{"formula": "AlPt2Hf2Sb", "sg": "Fdd2", "case": "neutral Sb_Al, vs. pure elements, 24 atoms/cell", "xc": "GAM", "defect formation enthalpy ΔHf [eV]": 1.25}
{"formula": "ordered Ta0.5Nb1.5C (100) surface", "sg": "Pmn2_1", "case": "9.2-Å-thick slab", "xc": "r2SCAN+rVV10", "vacuum work function [eV]": 3.47}
{"formula": "HfZrNb2Sn2", "sg": "I4mm", "case": "(100) surface, 4.0 Å film", "xc": "r2SCAN+SOC", "remark": "doubtful: it includes the strain energy of another functional's geometry", "surface formation energy [J/m^2]": 1.97}
{"formula": "SnFeRuZr (110) surface", "sg": "F-43m", "case": "11.1-Å-thick slab", "xc": "PBEsol+DMFT", "largest long-lived d-shell local moment in the paramagnetic state [μB]": 1.721, "largest instantaneous d-shell magnetic moment [μB]": 2.276, "ratio of the quasiparticle effective mass to the band mass": 2.377}
{"formula": "Pd7ScP2", "sg": "I4/mmm", "xc": "PBEsol", "electronic DOS in a window of about ±0.4 eV centered on the Fermi energy [states/eV per atom]": 0.364}
{"formula": "PtSc3C", "sg": "Imma", "case": "neutral Sc_Pt, vs. pure elements, 30 atoms/cell", "xc": "PET-OMAD-S (machine-learned potential)", "defect formation enthalpy ΔHf [eV]": 3.36}
{"formula": "Sn3U", "sg": "P4/mmm", "case": "neutral V_U, 32-site supercell, μ_U at the U-rich limit", "xc": "mBEEF", "remark": "doubtful: it includes the strain energy of another functional's geometry", "defect formation enthalpy ΔHf [eV]": 0.27}
{"formula": "CuNiYSi2", "sg": "I-4m2", "case": "neutral Cu_i, vs. pure elements, 25 atoms/cell", "xc": "mBEEF", "remark": "doubtful: it includes the strain energy of another functional's geometry", "defect formation enthalpy ΔHf [eV]": 2.77}
{"formula": "Cu2Li3O4", "sg": "C2/m", "xc": "PBEsol", "electronic DOS in a window of about ±0.4 eV centered on the Fermi energy [states/eV per atom]": 0.309, "max. atomic spin moment ms [μB]": 0.258}
{"formula": "AgIrLa2 (11-20) surface", "sg": "R-3m", "case": "12.6-Å-thick slab", "xc": "HSE06", "electronic DOS in a window of about ±0.2 eV centered on the Fermi energy [states/eV per atom]": 0.470}
{"formula": "MnSnSb2O8", "sg": "Cmmm", "case": "neutral Mn-on-Sb antisite, 24-atom cell", "xc": "PBEsol", "remark": "not the ground state", "electronic DOS in a window of about ±0.4 eV centered on the Fermi energy [states/eV per atom]": 0.197, "spin polarization around the Fermi energy [%]": 55.15, "net spin magnetization integrated over the cell [μB]": 11.69, "max. atomic spin moment ms [μB]": 3.651}
{"formula": "PtNiVSi3", "sg": "I2_12_12_1", "xc": "PET-OMat-S (machine-learned potential)", "volume per atom [Å³ per atom]": 14.9}
{"formula": "TaZr3Hf3N8", "sg": "R-3m", "case": "neutral V_Hf, 30-atom simulation cell", "xc": "vdW-DF3-opt1", "electronic DOS in a window of about ±0.4 eV centered on the Fermi energy [states/eV per atom]": 0.220}
{"formula": "TaScS4", "sg": "P2/m", "case": "2D form, 3-layer slab", "xc": "sX-LDA", "computed E_gap [eV]": 0.33}
{"formula": "ordered PbS0.4Se0.6 (001) surface", "sg": "Immm", "case": "10.6-Å-thick slab", "xc": "HSEsol", "computed E_gap [eV]": 0.35}
{"formula": "Cu5Ni", "sg": "Amm2", "xc": "r2SCAN", "electronic DOS in a window of about ±0.4 eV centered on the Fermi energy [states/eV per atom]": 0.496}